Task: estimate the revTPSS result for LuPb2NbO6 [P4/mmm, #123].
Answer: calculated band gap 0.75 eV

Task: estimate the DFT (PBEsol) result for a two-dimensional structure of MoSSe.
Answer: calculated band gap 1.69 eV

Q: What does LAK give for CdZnW2O8 [P2, #3]?
A: The calculated band gap is 3.58 eV.

Task: estimate the HSE06@PBE result for SnWO5 [Cc, #9] (external pressure of 4 GPa).
Answer: calculated band gap 3.40 eV